{"formula": "Mg3Ca5Si4", "sg": "P-43m", "xc": "r2SCANh", "remark": "doubtful: it includes the strain energy of another functional's geometry", "ΔE_mix vs. Fm-3m Mg2Si and Fm-3m Ca2Si [meV/atom]": 6.618}